* low-density a-InGaZnO4 (ρ = 4.75 g/cm³), In atom (bonded to 6 O; 3.78 Å from the defect) at an O vacancy holding one H (charge +1; as H on metal; the missing O was bonded to 2 Ga and 1 Zn; nearest metals Ga at 1.7 Å, Ga at 1.9 Å, Zn at 2.3 Å, Ga at 3.6 Å and In at 3.8 Å): HSE06 on r²SCAN geometries (remark: such values missed their lab check, which had only other elements; a learned potential made the glass) C_Q(¹¹⁵In) -94 MHz